DFT results

Q: What does PBEsol give for La2TiTe (space group R-3m, no. 166) (remark: not the ground state)?
A: The polycrystalline longitudinal elastic wave velocity vl is 3.150 km s⁻¹, the aggregate shear-wave velocity VS is 1.411 km s⁻¹ and the Debye temperature ΘD from the average sound velocity is 151.3 K.

Task: estimate the HSE06 result for SrCaZr2O6 (space group Imm2, no. 44).
Answer: calculated energy gap 5.3 eV

Q: What does r2SCAN give for Hf2CN4 (space group P-3m1, no. 164) (-1% strain applied along the [0001] axis)?
A: The calculated Eg^dir is 3.027 eV.

Q: What does r2SCAN give for GaAlB2P4 (space group Amm2, no. 38)?
A: The harmonic mean of the directional hole effective masses is 0.271 mₑ.

Task: estimate the r2SCAN result for CdZn4S3Se2 (space group R3m, no. 160).
Answer: density ρ 4.751 g/cm³, average distance from each atom to its closest neighbor 2.390 Å, cell length a 3.949 Å, unit-cell parameter c 48.76 Å and avg. NN distance at the Cd site (4 neighbors) 2.506 Å

Q: What does r2SCAN give for In2GaN3 (space group Pm, no. 6)?
A: The formation enthalpy is -0.2 eV atom⁻¹.

Task: estimate the r2SCAN+rVV10 result for ordered Sn0.25Si0.75O2 (space group Pmmm, no. 47).
Answer: formation enthalpy -2.5 eV atom⁻¹

Q: What does r2SCAN+D3(BJ) give for Mg2PdO4 (space group Cmmm, no. 65)?
A: The V/N is 11 Å³/atom.

Task: estimate the PBEsol result for NbVN2 (space group Imm2).
Answer: longest Nb–neighbour distance in the first coordination sphere 2.155 Å

Task: estimate the optB88-vdW result for ZrW3B4 (space group Pmm2, no. 25).
Answer: density of states N(E) averaged over approximately EF ± 0.2 eV 0.345 states/eV per atom

Task: estimate the PBEsol result for BaSr4N2O2 (space group C2/m, no. 12) (remark: without LO-TO splitting).
Answer: maximum zone-center phonon frequency (no LO-TO splitting) 439 cm-1

Task: estimate the PET-OMat-S (machine-learned potential) result for W2CoRu5 (space group I4/mmm).
Answer: formation enthalpy 0.0 eV atom⁻¹